DD-PBE0 on HSE06 geometries run on cubic gallium arsenide, Cr_Ga, charge 0, spin 3/2, about C3v symmetry, nucleus: As with 3 Ga at 2.44 to 2.47 Å and 1 Cr at 2.46 Å, 2.46 Å from the atom with the most spin, mean of 3 alike (remark: the isotropic part lacks core polarization) finished: A_iso(⁷⁵As) = -35.2 MHz, b(⁷⁵As) (anisotropic hf term, A∥ = a + 2b) = -13.4 MHz